DFT results

formula  symmetry  method  nearest-neighbour bond length d(Mo–O) [Å]  nearest-neighbour bond length d(Ag–O) [Å]
Ag₂MoO₅  C2/c  r²SCAN  1.76  2.08